DFT results

| Crystal | Case | Functional | Remark | Transition level above valence band of Ge (+1/0) [eV] |
|---|---|---|---|---|
| Ge dangling bond (backed by three O) with P in place of the Ge near the interface of GeO2 on Ge(001) | 3.6 Å into the amorphous GeO2 from interface 2 | HSE | one site in one model; one charge is only metastable; this method missed its lab check | -0.80 |